Formula, Space group, Case, Theory, Remark, Result, measured
HfZrMo2, "P4/mmm, no. 123", -, HISS+SOC, -, calculated electronic band gap 0.00 eV, -
K2ThSnSe4, "P2/m, no. 10", -, r²SCAN, -, electron effective mass 0.89 m_e, -
SiGe, "P3m1, no. 156", at 3 GPa, GFN1-xTB (tight binding), -, volume 22.3 A^3/atom, -
HfSiO4, "I4_1/amd, no. 141", -2% uniaxial strain along [110], r²SCAN, -, mean transverse normal strain 0.728 %, -
AgHg2InS4, "Cm, no. 8", -, r²SCAN, -, volume 25.4 A^3/atom, -
YAg5, F-43m, -, MACE-MPA-0 (machine-learned potential), -, bulk modulus B0 81 GPa, -
WNb2, P-1, -, HISS, -, mean density of states in a window of roughly ±0.2 eV centred on EF 0.749 states/eV per atom, -
ScNbFe4, "F-43m, no. 216", -, WC, -, mean density of states in a window of roughly ±0.2 eV centred on EF 0.891 states/eV per atom; DOS spin polarization near EF -11.26 %; maximum site-projected spin moment 1.827 Bohr magnetons, -
Sn2SiGe2, R3m, at 2 GPa, DFT-LDA, -, mean density of states in a window of roughly ±0.2 eV centred on EF 0.094 states/eV per atom, -
NaLi2As, "R3m, no. 160", -, DFT-LDA, doubtful, directionally averaged hole effective mass (harmonic mean) 0.245 m_e, -
MnPd2In, "Fm-3m, no. 225", at 10 GPa, TPSS, -, mean density of states in a window of roughly ±0.2 eV centred on EF 0.455 states/eV per atom; ⟨vF⟩ 7.128 10⁵ m/s; DOS spin polarization near EF -22.15 %; maximum site-projected spin moment 3.819 Bohr magnetons, "MnPd2In (cubic, Fm-3m) at ambient pressure: ordered moment = 4.3 μB (for Mn, 4.2 K)"
HgHfI6, R-3, -, r²SCAN, -, directionally averaged hole effective mass (harmonic mean) 0.758 m_e; elastic stiffness coefficient c11 26.67 GPa; elastic stiffness coefficient c12 13.64 GPa; elastic stiffness coefficient c13 12.65 GPa; elastic stiffness coefficient c33 40.69 GPa, -
Ca4GeTe5, "I4/mmm, no. 139", -, optB88-vdW, doubtful: it includes the strain energy of another functional's geometry, formation enthalpy -1.45 eV atom⁻¹, -
RbLiCdSe2, "I-4m2, no. 119", on the lattice of RbLiCdS2, GGA-PBEsol, without LO-TO splitting, highest phonon wavenumber at q = 0 (without LO–TO splitting) 345 cm-1, -
NaBrF2, P63/mmc, -1.5% uniaxial strain along [0001], HSE, -, calculated electronic band gap 3.28 eV, -
LiIrGa2, "Fm-3m, no. 225", -, PET-OMAD-S (machine-learned potential), -, Hill-averaged shear modulus GH 33.90 GPa; Young's modulus (Voigt–Reuss–Hill average) 93.43 GPa; elastic stiffness coefficient c11 137.6 GPa; elastic stiffness coefficient c12 122.8 GPa; elastic stiffness coefficient c44 81.02 GPa; Poisson's ratio from the Hill-averaged bulk and shear moduli 0.378, -
cubic ReO3, -, -, MS-B86bl, -, mean density of states in a window of roughly ±0.2 eV centred on EF 0.224 states/eV per atom; ⟨vF⟩ 8.617 10⁵ m/s, -
Co2Ni4Pt3, "C2/m, no. 12", -, EAM (force field), -, bulk modulus B0 186 GPa, -
CaGd2InS, P4/mmm, -, HSE, not the ground state; without LO-TO splitting, highest phonon wavenumber at q = 0 (without LO–TO splitting) 415 cm-1, -
La2GeMoO8, "I-4, no. 82", -, r2SCAN+D3(BJ), -, volume 13.5 A^3/atom, -
Na2Ag2Br3I, P4/mmm, -, SG4, -, volume 25.5 A^3/atom, -
YAgO2, P63/mmc, at 12 GPa, SOGGA11-X, -, calculated minimum direct band gap 6.349 eV, -
SrMgZnN2, I4mm, -, GGA-PBEsol, -, volume 15.9 A^3/atom, -
SrMoO4, "R-3m, no. 166", -, GGA-PBEsol, -, "frequency of the lowest Γ-point optical mode (negative values denote imaginary frequencies) -284.5 cm-1; orientationally averaged electronic relative permittivity εr,∞ 10.24; mean long-wavelength refractive index 3.200", SrMoO4 (I41/a): refractive index = 1.91 (at 589 nm)